{"compound": "cubic Si4GeC3", "space_group": "P-43m", "method": "BLYP", "remark": "doubtful", "DOS within ~0.4 eV of E_F [states/eV per atom]": 0.097}